Computed values

Calculations on cubic intermetallic HfNi₄Ag (space group F4̄3m, #216) with DFT-r2SCAN yield a hafnium electric field gradient (Vzz) of 0.00 ×10²¹ V/m², a nickel electric field gradient (Vzz) of -1.65 ×10²¹ V/m², an asymmetry parameter η of the Ni EFG tensor of 0.00, a magnitude of the Ni quadrupole coupling constant of 6.47 MHz, a highest Ni NQR frequency of 3.24 MHz and a silver electric field gradient (Vzz) of 0.00 ×10²¹ V/m².